First-principles data

Formula	Functional	Remark	Result
single Mn adatom on a WSe2 monolayer	transition-state theory on r2SCAN+rVV10	this method missed its lab check on barriers	jump rate per path along the easiest diffusion direction at 25 °C 2.3e+10 s⁻¹; jump rate per path along the easiest diffusion direction at 100 °C 6.3e+10 s⁻¹
Mo_1 on Nb(100)	transition-state theory on PBEsol with r2SCAN+rVV10's prefactor	the same calculation in r2SCAN+rVV10 missed its lab check on barriers	jump rate per path along the easiest diffusion direction at 25 °C 6.2e-09 s⁻¹; jump rate per path along the easiest diffusion direction at 100 °C 9.8e-05 s⁻¹; jump rate per path along the easiest diffusion direction at 250 °C 6.0 s⁻¹; jump rate per path along the easiest diffusion direction at 400 °C 2700 s⁻¹
individual Ru adatom on monolayer graphene	transition-state theory on rev-vdW-DF2 with r2SCAN+rVV10's prefactor	the same calculation in r2SCAN+rVV10 missed its lab check on barriers	jump rate per path along the easiest diffusion direction at 25 °C 370 s⁻¹; jump rate per path along the easiest diffusion direction at 100 °C 46000 s⁻¹; jump rate per path along the easiest diffusion direction at 250 °C 1.2e+07 s⁻¹; jump rate per path along the easiest diffusion direction at 400 °C 2.5e+08 s⁻¹
W monomer on Ru(0001) with a quarter of the first-layer atoms replaced by Si	transition-state theory on r2SCAN+rVV10 with PBEsol's prefactor	not checked against measurements; the slab's magnetism may be an artefact; the added element's arrangement is assumed	jump rate per path along the easiest diffusion direction at 25 °C 45 s⁻¹; jump rate per path along the easiest diffusion direction at 100 °C 6400 s⁻¹; jump rate per path along the easiest diffusion direction at 250 °C 1.8e+06 s⁻¹; jump rate per path along the easiest diffusion direction at 400 °C 4.3e+07 s⁻¹
a single Ru adatom on one layer of pseudomorphic Mo on W(110)	transition-state theory on r2SCAN+rVV10	not checked against measurements; the added element's arrangement is assumed	jump rate per path along the easiest diffusion direction at 25 °C 0.58 s⁻¹; jump rate per path along the easiest diffusion direction at 100 °C 190 s⁻¹; jump rate per path along the easiest diffusion direction at 250 °C 140000 s⁻¹; jump rate per path along the easiest diffusion direction at 400 °C 5.4e+06 s⁻¹
Ru/Co(0001) (single adatom, 1.5% biaxial tensile strain)	transition-state theory on r2SCAN+rVV10 with RPBE's prefactor	not checked against measurements; only a scale, as the barrier is under 3 kT	jump rate per path along the easiest diffusion direction at 25 °C 1.2e+11 s⁻¹; jump rate per path along the easiest diffusion direction at 100 °C 2.1e+11 s⁻¹; jump rate per path along the easiest diffusion direction at 250 °C 4e+11 s⁻¹; jump rate per path along the easiest diffusion direction at 400 °C 5.8e+11 s⁻¹
a single Cu adatom on one layer of pseudomorphic W on Mo(110)	transition-state theory on PBEsol with r2SCAN+rVV10's prefactor	not checked against measurements; the added element's arrangement is assumed	jump rate per path along the easiest diffusion direction at 25 °C 2.3e+06 s⁻¹; jump rate per path along the easiest diffusion direction at 100 °C 3.1e+07 s⁻¹; jump rate per path along the easiest diffusion direction at 250 °C 6.3e+08 s⁻¹; jump rate per path along the easiest diffusion direction at 400 °C 3.3e+09 s⁻¹
isolated Mo atom on Cu(100) precovered with 1/4 monolayer of S	transition-state theory on r2SCAN+rVV10	not checked against measurements; the adatom is metastable, as it's lower once it enters or rearranges the surface; functionals disagree on its spin; the added element's arrangement is assumed	jump rate per path along the easiest diffusion direction at 25 °C 0.069 s⁻¹; jump rate per path along the easiest diffusion direction at 100 °C 37 s⁻¹; jump rate per path along the easiest diffusion direction at 250 °C 48000 s⁻¹; jump rate per path along the easiest diffusion direction at 400 °C 2.6e+06 s⁻¹
S_1 on Pt(111)	transition-state theory on r2SCAN+rVV10	this method missed its lab check on barriers; the program warned about an electronic state	jump rate per path along the easiest diffusion direction at 25 °C 0.95 s⁻¹; jump rate per path along the easiest diffusion direction at 100 °C 370 s⁻¹; jump rate per path along the easiest diffusion direction at 250 °C 330000 s⁻¹; jump rate per path along the easiest diffusion direction at 400 °C 1.4e+07 s⁻¹
a single Ti adatom on Al(111)	transition-state theory on r2SCAN+rVV10	this method missed its lab check on barriers	jump rate per path along the easiest diffusion direction at 25 °C 1.4e+10 s⁻¹; jump rate per path along the easiest diffusion direction at 100 °C 4e+10 s⁻¹; jump rate per path along the easiest diffusion direction at 250 °C 1.4e+11 s⁻¹
isolated Cu adatom on Cl-passivated Si(111) with one Cl per top-layer Si atom	transition-state theory on rev-vdW-DF2 with r2SCAN+rVV10's prefactor	the same calculation in r2SCAN+rVV10 missed its lab check on barriers; only a scale, as the barrier is under 3 kT	jump rate per path along the easiest diffusion direction at 250 °C 1.6e+11 s⁻¹; jump rate per path along the easiest diffusion direction at 400 °C 2.7e+11 s⁻¹
a single Rh adatom on Rh(111) under 3% of biaxial tension	transition-state theory on RPBE with PBEsol's prefactor	not checked against measurements; the program warned about an electronic state; functionals disagree on its spin	jump rate per path along the easiest diffusion direction at 25 °C 9.4e+07 s⁻¹; jump rate per path along the easiest diffusion direction at 100 °C 7.8e+08 s⁻¹; jump rate per path along the easiest diffusion direction at 250 °C 8.7e+09 s⁻¹; jump rate per path along the easiest diffusion direction at 400 °C 3.3e+10 s⁻¹